Simulation summary

Q: What does GW (G0W0@r2SCAN) give for Cs2SeO4 (Pnma)?
A: The computed band gap is 7.62 eV.

Q: What does DFT-HSE06 give for InSrLiAs₂ (I4̄m2, tetragonal)?
A: The computed band gap is 0.66 eV.

Q: What does DFT-HSE06 give for Li13Sb3Te2 (C2/m)?
A: The computed band gap is 1.68 eV.

Task: estimate the DFT-r2SCAN result for Cu₂Y₂O₅ (P2₁2₁2, orthorhombic).
Answer: computed band gap 1.38 eV

Q: What does GW (G0W0@r2SCAN) give for rhodium(III) oxide (C2/m, monoclinic) (start: r²SCAN)?
A: The computed band gap is 1.78 eV.
In the lab, Rh2O3 (Rh2O3-I, corundum, R-3c) shows an optical gap of 1.22 eV (indirect, weak transition near 830 nm, reflectance).

Q: What does r2SCAN+rVV10 give for NaCl-type lanthanum monoxide?
A: The computed band gap is 0.00 eV.
Experiment gives LaO (Fm-3m) a band gap of 0 eV (NaCl type, metallic, no gap).

Task: estimate the DFT-HSE06 result for CuCsI₂ (I4̄2d, tetragonal).
Answer: computed band gap 2.82 eV

Q: What does DFT-HSE06 give for indium(I) chloride (R3m, rhombohedral)?
A: The computed band gap is 1.65 eV.

Q: What does DFT-HSE06 give for silver chloride (R3m, rhombohedral)?
A: The computed band gap is 0.69 eV.
Experiment gives AgCl (rock-salt, Fm-3m) a band gap of 3.3 eV (indirect).

Task: estimate the DFT-HSE06 result for pyrite-type tin dioxide.
Answer: computed band gap 2.68 eV
Measurements on SnO2 (P42/mnm) find a band gap of 3.6 eV (n-type).

Task: estimate the r2SCAN+rVV10 result for WLi₂Cl₆ (C2/m, monoclinic).
Answer: computed band gap 0.45 eV

Q: What does HSE06 with spin-orbit coupling give for KCuTe (P63/mmc)?
A: The computed band gap is 1.56 eV.